Task: estimate the r2SCAN with spin–orbit coupling result for holes in SrGe2O5 (C2/c).
Answer: Seebeck coefficient at 900 K and a carrier concentration of 1e+18 cm⁻³ 811 uV/K, Seebeck coefficient at 900 K and a carrier concentration of 1e+19 cm⁻³ 612 uV/K, Seebeck coefficient at 900 K and a carrier concentration of 1e+20 cm⁻³ 414 uV/K and Seebeck coefficient at 900 K and a carrier concentration of 1e+21 cm⁻³ 214 uV/K

Task: estimate the HSE06 with spin–orbit coupling result for electrons in the conduction band of BaCO3 (R3m).
Answer: Seebeck coefficient at 900 K and a carrier concentration of 1e+18 cm⁻³ -692 uV/K, Seebeck coefficient at 900 K and a carrier concentration of 1e+19 cm⁻³ -494 uV/K, Seebeck coefficient at 900 K and a carrier concentration of 1e+20 cm⁻³ -300 uV/K and Seebeck coefficient at 900 K and a carrier concentration of 1e+21 cm⁻³ -134 uV/K

Q: What does r2SCAN with spin–orbit coupling give for holes in Hg2CdSe2S (Cmc21) (remark: The undoped crystal's own electrons and holes change the coefficient by 10 μV/K or more up to 10¹⁹ per cm³ at 300 K, up to 10¹⁹ at 600 K and up to 10²⁰ at 900 K, and the second set's often at heavier doping and lower temperature too. Those values, of which some even have their sign reversed, hang on the gap, and on giving electrons and holes the same relaxation time. r2SCAN usually makes a gap too narrow. HSE06 gives these bands a gap of 0.54 eV)?
A: The Seebeck coefficient at 900 K and a carrier concentration of 1e+18 cm⁻³ is -90 uV/K, the Seebeck coefficient at 900 K and a carrier concentration of 1e+19 cm⁻³ is -26 uV/K, the Seebeck coefficient at 900 K and a carrier concentration of 1e+20 cm⁻³ is 249 uV/K and the Seebeck coefficient at 900 K and a carrier concentration of 1e+21 cm⁻³ is 132 uV/K.

Task: estimate the HSE06 with spin–orbit coupling result for holes in BaTi(AsO4)2 (C2/m).
Answer: Seebeck coefficient at 900 K and a carrier concentration of 1e+18 cm⁻³ 807 uV/K, Seebeck coefficient at 900 K and a carrier concentration of 1e+19 cm⁻³ 608 uV/K, Seebeck coefficient at 900 K and a carrier concentration of 1e+20 cm⁻³ 410 uV/K and Seebeck coefficient at 900 K and a carrier concentration of 1e+21 cm⁻³ 213 uV/K

Task: estimate the r2SCAN with spin–orbit coupling result for holes in HfTi2Ni2Pd2As4 (Pm) (remark: The undoped crystal's own electrons and holes change the coefficient by 10 μV/K or more up to 10²⁰ per cm³ at 300 K, up to 10²¹ at 600 K and up to 10²¹ at 900 K, and the second set's often at heavier doping and lower temperature too. Those values, of which some even have their sign reversed, hang on the overlap, and on giving electrons and holes the same relaxation time. r2SCAN can close a real gap. HSE06 gives these bands no gap).
Answer: Seebeck coefficient at 900 K and a carrier concentration of 1e+18 cm⁻³ 7 uV/K, Seebeck coefficient at 900 K and a carrier concentration of 1e+19 cm⁻³ 7 uV/K, Seebeck coefficient at 900 K and a carrier concentration of 1e+20 cm⁻³ 11 uV/K and Seebeck coefficient at 900 K and a carrier concentration of 1e+21 cm⁻³ 36 uV/K

Q: What does HSE06 with spin–orbit coupling give for holes in Ba2Si3O8 (P21) (remark: The holes are so heavy that they may hop rather than move in bands, which the calculation assumes)?
A: The Seebeck coefficient at 900 K and a carrier concentration of 1e+18 cm⁻³ is 797 uV/K, the Seebeck coefficient at 900 K and a carrier concentration of 1e+19 cm⁻³ is 599 uV/K, the Seebeck coefficient at 900 K and a carrier concentration of 1e+20 cm⁻³ is 400 uV/K and the Seebeck coefficient at 900 K and a carrier concentration of 1e+21 cm⁻³ is 201 uV/K.

Q: What does HSE06 with spin–orbit coupling give for electrons in the conduction band of orthorhombic LiGaS2?
A: The Seebeck coefficient at 900 K and a carrier concentration of 1e+18 cm⁻³ is -633 uV/K, the Seebeck coefficient at 900 K and a carrier concentration of 1e+19 cm⁻³ is -438 uV/K, the Seebeck coefficient at 900 K and a carrier concentration of 1e+20 cm⁻³ is -268 uV/K and the Seebeck coefficient at 900 K and a carrier concentration of 1e+21 cm⁻³ is -145 uV/K.

Task: estimate the HSE06 with spin–orbit coupling result for electrons in the conduction band of P2Te2O9 (Cc) (remark: The electrons are so heavy that they may hop rather than move in bands, which the calculation assumes).
Answer: Seebeck coefficient at 900 K and a carrier concentration of 1e+18 cm⁻³ -780 uV/K, Seebeck coefficient at 900 K and a carrier concentration of 1e+19 cm⁻³ -582 uV/K, Seebeck coefficient at 900 K and a carrier concentration of 1e+20 cm⁻³ -383 uV/K and Seebeck coefficient at 900 K and a carrier concentration of 1e+21 cm⁻³ -182 uV/K

Q: What does HSE06 with spin–orbit coupling give for holes in BaCaMgP2 (Cmc21)?
A: The Seebeck coefficient at 900 K and a carrier concentration of 1e+18 cm⁻³ is 617 uV/K, the Seebeck coefficient at 900 K and a carrier concentration of 1e+19 cm⁻³ is 420 uV/K, the Seebeck coefficient at 900 K and a carrier concentration of 1e+20 cm⁻³ is 234 uV/K and the Seebeck coefficient at 900 K and a carrier concentration of 1e+21 cm⁻³ is 96 uV/K.

Q: What does r2SCAN with spin–orbit coupling give for electrons in the conduction band of Sr2GeO4 (Fddd)?
A: The Seebeck coefficient at 900 K and a carrier concentration of 1e+18 cm⁻³ is -523 uV/K, the Seebeck coefficient at 900 K and a carrier concentration of 1e+19 cm⁻³ is -326 uV/K and the Seebeck coefficient at 900 K and a carrier concentration of 1e+20 cm⁻³ is -147 uV/K.

Q: What does r2SCAN with spin–orbit coupling give for holes in Cu2CdGeTe2S2 (Fmm2) (remark: The undoped crystal's own electrons and holes change the coefficient by 10 μV/K or more up to 10¹⁸ per cm³ at 300 K, up to 10¹⁹ at 600 K and up to 10²⁰ at 900 K, and the second set's often at heavier doping and lower temperature too. Those values, of which some even have their sign reversed, hang on the gap, and on giving electrons and holes the same relaxation time. r2SCAN usually makes a gap too narrow. HSE06 gives these bands a gap of 0.72 eV)?
A: The Seebeck coefficient at 900 K and a carrier concentration of 1e+18 cm⁻³ is -62 uV/K, the Seebeck coefficient at 900 K and a carrier concentration of 1e+19 cm⁻³ is -4 uV/K, the Seebeck coefficient at 900 K and a carrier concentration of 1e+20 cm⁻³ is 256 uV/K and the Seebeck coefficient at 900 K and a carrier concentration of 1e+21 cm⁻³ is 145 uV/K.

Task: estimate the r2SCAN with spin–orbit coupling result for holes in 2H-SnS2.
Answer: Seebeck coefficient at 900 K and a carrier concentration of 1e+18 cm⁻³ 843 uV/K, Seebeck coefficient at 900 K and a carrier concentration of 1e+19 cm⁻³ 645 uV/K, Seebeck coefficient at 900 K and a carrier concentration of 1e+20 cm⁻³ 448 uV/K and Seebeck coefficient at 900 K and a carrier concentration of 1e+21 cm⁻³ 258 uV/K

Task: estimate the HSE06 with spin–orbit coupling result for electrons in Mg2ZnN2 (C2/m).
Answer: Seebeck coefficient at 900 K and a carrier concentration of 1e+18 cm⁻³ -455 uV/K, Seebeck coefficient at 900 K and a carrier concentration of 1e+19 cm⁻³ -262 uV/K and Seebeck coefficient at 900 K and a carrier concentration of 1e+20 cm⁻³ -102 uV/K

Task: estimate the r2SCAN with spin–orbit coupling result for holes in tetragonal InTe (I4/mcm) (remark: The undoped crystal's own electrons and holes change the coefficient by 10 μV/K or more up to 10¹⁹ per cm³ at 300 K, up to 10²⁰ at 600 K and up to 10²⁰ at 900 K, and the second set's often at heavier doping and lower temperature too. Those values, of which some even have their sign reversed, hang on the overlap, and on giving electrons and holes the same relaxation time. r2SCAN can close a real gap. HSE06 gives these bands a gap of 0.15 eV).
Answer: Seebeck coefficient at 900 K and a carrier concentration of 1e+18 cm⁻³ -70 uV/K, Seebeck coefficient at 900 K and a carrier concentration of 1e+19 cm⁻³ -57 uV/K and Seebeck coefficient at 900 K and a carrier concentration of 1e+20 cm⁻³ 49 uV/K

Task: estimate the r2SCAN with spin–orbit coupling result for holes in SrCaMgSbP (Cmc21) (remark: The undoped crystal's own electrons and holes change the coefficient by 10 μV/K or more up to 10¹⁸ per cm³ at 900 K, and the second set's often at heavier doping and lower temperature too. Those values hang on the gap, and on giving electrons and holes the same relaxation time. r2SCAN usually makes a gap too narrow. HSE06 gives these bands a gap of 1.39 eV).
Answer: Seebeck coefficient at 900 K and a carrier concentration of 1e+18 cm⁻³ 641 uV/K, Seebeck coefficient at 900 K and a carrier concentration of 1e+19 cm⁻³ 453 uV/K, Seebeck coefficient at 900 K and a carrier concentration of 1e+20 cm⁻³ 261 uV/K and Seebeck coefficient at 900 K and a carrier concentration of 1e+21 cm⁻³ 106 uV/K

Q: What does r2SCAN with spin–orbit coupling give for holes in Y2Hf2O5Se2 (I4/mmm)?
A: The Seebeck coefficient at 900 K and a carrier concentration of 1e+18 cm⁻³ is 589 uV/K, the Seebeck coefficient at 900 K and a carrier concentration of 1e+19 cm⁻³ is 392 uV/K, the Seebeck coefficient at 900 K and a carrier concentration of 1e+20 cm⁻³ is 202 uV/K and the Seebeck coefficient at 900 K and a carrier concentration of 1e+21 cm⁻³ is 91 uV/K.

Task: estimate the r2SCAN with spin–orbit coupling result for holes in HP-Bi2O3 (P31c).
Answer: Seebeck coefficient at 900 K and a carrier concentration of 1e+18 cm⁻³ 767 uV/K, Seebeck coefficient at 900 K and a carrier concentration of 1e+19 cm⁻³ 569 uV/K, Seebeck coefficient at 900 K and a carrier concentration of 1e+20 cm⁻³ 371 uV/K and Seebeck coefficient at 900 K and a carrier concentration of 1e+21 cm⁻³ 177 uV/K

Q: What does HSE06 with spin–orbit coupling give for electrons in the conduction band of BaCuScS3 (Cmcm)?
A: The Seebeck coefficient at 900 K and a carrier concentration of 1e+18 cm⁻³ is -590 uV/K, the Seebeck coefficient at 900 K and a carrier concentration of 1e+19 cm⁻³ is -393 uV/K, the Seebeck coefficient at 900 K and a carrier concentration of 1e+20 cm⁻³ is -204 uV/K and the Seebeck coefficient at 900 K and a carrier concentration of 1e+21 cm⁻³ is -67 uV/K.

Task: estimate the r2SCAN with spin–orbit coupling result for electrons in the conduction band of layered perovskite K2ZnF4.
Answer: Seebeck coefficient at 900 K and a carrier concentration of 1e+18 cm⁻³ -554 uV/K, Seebeck coefficient at 900 K and a carrier concentration of 1e+19 cm⁻³ -357 uV/K and Seebeck coefficient at 900 K and a carrier concentration of 1e+20 cm⁻³ -172 uV/K

Q: What does HSE06 with spin–orbit coupling give for holes in K2SnAs2S6 (P-3)?
A: The Seebeck coefficient at 900 K and a carrier concentration of 1e+18 cm⁻³ is 793 uV/K, the Seebeck coefficient at 900 K and a carrier concentration of 1e+19 cm⁻³ is 595 uV/K, the Seebeck coefficient at 900 K and a carrier concentration of 1e+20 cm⁻³ is 396 uV/K and the Seebeck coefficient at 900 K and a carrier concentration of 1e+21 cm⁻³ is 197 uV/K.

Task: estimate the r2SCAN with spin–orbit coupling result for electrons in the conduction band of BaTiO3 (P21/m).
Answer: Seebeck coefficient at 900 K and a carrier concentration of 1e+18 cm⁻³ -781 uV/K, Seebeck coefficient at 900 K and a carrier concentration of 1e+19 cm⁻³ -583 uV/K, Seebeck coefficient at 900 K and a carrier concentration of 1e+20 cm⁻³ -384 uV/K and Seebeck coefficient at 900 K and a carrier concentration of 1e+21 cm⁻³ -187 uV/K

Task: estimate the HSE06 with spin–orbit coupling result for holes in Sb2SeS2 (Pnma).
Answer: Seebeck coefficient at 900 K and a carrier concentration of 1e+18 cm⁻³ 225 uV/K, Seebeck coefficient at 900 K and a carrier concentration of 1e+19 cm⁻³ 367 uV/K, Seebeck coefficient at 900 K and a carrier concentration of 1e+20 cm⁻³ 208 uV/K and Seebeck coefficient at 900 K and a carrier concentration of 1e+21 cm⁻³ 100 uV/K

Q: What does r2SCAN with spin–orbit coupling give for holes in Au3AsS3 (R3c)?
A: The Seebeck coefficient at 900 K and a carrier concentration of 1e+18 cm⁻³ is 780 uV/K, the Seebeck coefficient at 900 K and a carrier concentration of 1e+19 cm⁻³ is 583 uV/K, the Seebeck coefficient at 900 K and a carrier concentration of 1e+20 cm⁻³ is 386 uV/K and the Seebeck coefficient at 900 K and a carrier concentration of 1e+21 cm⁻³ is 202 uV/K.

Q: What does r2SCAN with spin–orbit coupling give for holes in langasite-type Ba3Ga3TaSi2O14 (remark: The holes are so heavy that they may hop rather than move in bands, which the calculation assumes)?
A: The Seebeck coefficient at 900 K and a carrier concentration of 1e+18 cm⁻³ is 821 uV/K, the Seebeck coefficient at 900 K and a carrier concentration of 1e+19 cm⁻³ is 622 uV/K, the Seebeck coefficient at 900 K and a carrier concentration of 1e+20 cm⁻³ is 424 uV/K and the Seebeck coefficient at 900 K and a carrier concentration of 1e+21 cm⁻³ is 227 uV/K.